First-principles data

HSE06 run on monoclinic HfO2, Li_i–Zr_Hf center finished: binding energy (positive if they attract) (Zr_Hf(0) + Li_i(+1) → Zr_Hf–Li_i(+1)) = 0.01 eV